Simulation summary

Within r2SCAN+rVV10, monoclinic BiLa6P2S3 (space group #12) is found to have a width of the photon-energy range with hyperbolic dispersion of 0.00 eV and an absorptive part ε2 of the interband dielectric function averaged from 800 to 2500 nm of 5.0. Within r²SCAN, orthorhombic Sn4Rh5Sr2 (space group #69) is found to have a width of the photon-energy range with hyperbolic dispersion of 0.00 eV and an absorptive part ε2 of the interband dielectric function averaged from 800 to 2500 nm of 33. Within r²SCAN, orthorhombic Pd2Ca3Ge7 (space group #65) is found to have a width of the photon-energy range with hyperbolic dispersion of 0.00 eV and an absorptive part ε2 of the interband dielectric function averaged from 800 to 2500 nm of 39. Sc4Ni3Pt (space group R-3m) was studied in r²SCAN, where its width of the photon-energy range with hyperbolic dispersion equals 0.00 eV and its absorptive part ε2 of the interband dielectric function averaged from 800 to 2500 nm equals 13. Within r²SCAN, Sr2Ga3Ge4 (space group Cmce) is found to have a width of the photon-energy range with hyperbolic dispersion of 0.00 eV and an absorptive part ε2 of the interband dielectric function averaged from 800 to 2500 nm of 48. La2ScMg6 (space group P6/mmm) was studied in r²SCAN, where its width of the photon-energy range with hyperbolic dispersion equals 0.00 eV and its absorptive part ε2 of the interband dielectric function averaged from 800 to 2500 nm equals 47. Within r²SCAN, tetragonal RhTa2Ti2 (space group #139) is found to have a width of the photon-energy range with hyperbolic dispersion of 0.00 eV and an absorptive part ε2 of the interband dielectric function averaged from 800 to 2500 nm of 54. hexagonal PtRh3Ru3 (space group #176) was studied in r²SCAN, where its width of the photon-energy range with hyperbolic dispersion equals 0.00 eV and its absorptive part ε2 of the interband dielectric function averaged from 800 to 2500 nm equals 100. tetragonal InZn3Pt4 (space group #139) was studied in r²SCAN, where its width of the photon-energy range with hyperbolic dispersion equals 0.00 eV and its absorptive part ε2 of the interband dielectric function averaged from 800 to 2500 nm equals 17. tetragonal GaCoLaN (space group #129) was studied in r²SCAN, where its width of the photon-energy range with hyperbolic dispersion equals 0.00 eV and its absorptive part ε2 of the interband dielectric function averaged from 800 to 2500 nm equals 26. tetragonal Sn4In4Mg (space group #139) was studied in r²SCAN, where its width of the photon-energy range with hyperbolic dispersion equals 0.00 eV and its absorptive part ε2 of the interband dielectric function averaged from 800 to 2500 nm equals 95. Within r²SCAN, tetragonal CuLaAsO (space group #129) is found to have a width of the photon-energy range with hyperbolic dispersion of 0.71 eV and an absorptive part ε2 of the interband dielectric function averaged from 800 to 2500 nm of 3.5. SrYMg6 (space group Amm2) was studied in r²SCAN, where its width of the photon-energy range with hyperbolic dispersion equals 0.00 eV and its absorptive part ε2 of the interband dielectric function averaged from 800 to 2500 nm equals 40. monoclinic AlGa3Ir2Sc2 (space group #8) was studied in r²SCAN, where its width of the photon-energy range with hyperbolic dispersion equals 0.00 eV and its absorptive part ε2 of the interband dielectric function averaged from 800 to 2500 nm equals 32. YNi3Be2 (space group P6/mmm) was studied in r²SCAN, where its width of the photon-energy range with hyperbolic dispersion equals 0.00 eV and its absorptive part ε2 of the interband dielectric function averaged from 800 to 2500 nm equals 46. monoclinic Al5Ga5Zn2 (space group #12) was studied in r²SCAN, where its width of the photon-energy range with hyperbolic dispersion equals 0.00 eV and its absorptive part ε2 of the interband dielectric function averaged from 800 to 2500 nm equals 89. Within r²SCAN, tetragonal Sn4Au3AgSr2 (space group #115) is found to have a width of the photon-energy range with hyperbolic dispersion of 0.00 eV and an absorptive part ε2 of the interband dielectric function averaged from 800 to 2500 nm of 27. monoclinic Ga3Pd2Zr2 (space group #12) was studied in r²SCAN, where its width of the photon-energy range with hyperbolic dispersion equals 0.00 eV and its absorptive part ε2 of the interband dielectric function averaged from 800 to 2500 nm equals 34. orthorhombic CuMgAs2 (space group #69) was studied in r²SCAN, where its width of the photon-energy range with hyperbolic dispersion equals 0.00 eV and its absorptive part ε2 of the interband dielectric function averaged from 800 to 2500 nm equals 29. tetragonal Mg3La5 (space group #123) was studied in r²SCAN, where its width of the photon-energy range with hyperbolic dispersion equals 0.00 eV and its absorptive part ε2 of the interband dielectric function averaged from 800 to 2500 nm equals 38. Within r²SCAN, Sr3Pd2Sn7 (space group Cmmm) is found to have a width of the photon-energy range with hyperbolic dispersion of 0.00 eV and an absorptive part ε2 of the interband dielectric function averaged from 800 to 2500 nm of 35. tetragonal AlNi6Si (space group #123) was studied in r²SCAN, where its width of the photon-energy range with hyperbolic dispersion equals 0.00 eV and its absorptive part ε2 of the interband dielectric function averaged from 800 to 2500 nm equals 42. rhombohedral In2Mg15Sr2 (space group #166) was studied in r²SCAN, where its width of the photon-energy range with hyperbolic dispersion equals 0.00 eV and its absorptive part ε2 of the interband dielectric function averaged from 800 to 2500 nm equals 68. hexagonal Al3Th (space group #194) was studied in r²SCAN, where its width of the photon-energy range with hyperbolic dispersion equals 0.00 eV and its absorptive part ε2 of the interband dielectric function averaged from 800 to 2500 nm equals 44.